Simulation summary

Crystal, Symmetry, Case, Functional, Remark, Surface energy σ [J m-2]
(001)-oriented Al4SiO8 surface, C2/m, -, PBEsol, -, 1.2
(100)-oriented BaCu2O2 surface, I41/amd, -, PBEsol, -, 0.6
fcc Ca, Fm-3m, (111) surface, r2SCAN, -, 0.5
Ba2F5, R-3m, (13-41) surface, r2SCAN+rVV10, may be polar, 0.5
(010)-oriented PtGe2 surface, Pnnm, -, PBEsol, -, 1.3
Sc2MnNi3, P63/mmc, (10-13) surface, r2SCAN, -, 1.9
(20-1)-oriented AgCuGa2Te2Se2 surface, C2, -, r2SCAN+rVV10, -, 0.4
(100)-oriented La3Co2Al3 surface, C2/m, non-spin-polarized, r2SCAN, -, 0.8
(111)-oriented MnCo10B3 surface, Fm-3m, -, r2SCAN, -, 2.4
Co5Al6, Immm, (001) surface, r2SCAN, -, 2.2
PtAu5, C2/m, (20-1) surface, r2SCAN, -, 1.0
Fe2Ni3, C2/m, (110) surface, r2SCAN, -, 2.5
(010)-oriented Ta3MoCo2 surface, Fmm2, non-spin-polarized, r2SCAN, -, 3.0
(0001)-oriented TiNb3Sn2C2 surface, P3m1, -, r2SCAN, -, 1.8
(0001)-oriented 1T-MnSe2 surface, -, -, r2SCAN, -, 0.0
(10-11)-oriented HgIn4P4S surface, R3m, -, r2SCAN, -, 0.8
(10-1)-oriented Gd4O4(BO3)Cl surface, P21/c, -, r2SCAN, -, 0.9
(010)-oriented In3AsTe3 surface, Cm, -, r2SCAN+rVV10, -, 0.5
(001)-oriented Bi2AlS4Br surface, Pm, -, r2SCAN+D4, perhaps lowered by a distortion, 0.2
(001)-oriented Sr2BiV3O11 surface, P-1, -, r2SCAN+U, -, 0.4
(510)-oriented Sc5S2 surface, C2/c, -, r2SCAN+rVV10, -, 1.3
(310)-oriented antiperovskite Ni3CdN surface, -, non-spin-polarized, r2SCAN, -, 1.7
(10-1)-oriented Nb2Te2S surface, P21/m, -, r2SCAN+rVV10, -, 0.4
AgHg2GaTe4, I-42m, (102) surface, r2SCAN+rVV10, -, 0.3
(001)-oriented Ti15ReS32 surface, Cm, -, r2SCAN, -, 0.4
Hg8Zn3TiTe12, P1, (11-1) surface, r2SCAN+rVV10, -, 0.3
VMn, Pm-3m, "(110) surface, no spin", r2SCAN, -, 3.5
(10-10)-oriented YRh3 surface, P63/mmc, -, r2SCAN+rVV10, -, 2.2
(110)-oriented AgCuZnSiTe4 surface, I-4, -, r2SCAN, -, 0.4
(10-17)-oriented Ac2TeSe surface, R-3m, -, r2SCAN+rVV10, -, 0.8
Cu2HgSiTeS3, Cm, (11-1) surface, r2SCAN, may be polar, 0.4
Ca3Pd2Bi3, Cmcm, (001) surface, r2SCAN+rVV10, -, 0.8